Crystal  Symmetry  Case  Theory  Remark  Surface energy γ [J/m^2]
NbSi15B8P8  C2  (20-1) surface  r2SCAN meta-GGA  may be polar  1.63
Cu<sub>2</sub>MgSnTe<sub>4</sub>(001) slab  I-42m, no. 121  -  r²SCAN+rVV10  may be polar  0.88
ScSi<sub>3</sub>(150) slab  Cmcm, no. 63  -  r2SCAN meta-GGA  -  1.06
Ti<sub>3</sub>Pd<sub>5</sub>(112) slab  P4/mmm, no. 123  -  r2SCAN meta-GGA  -  1.86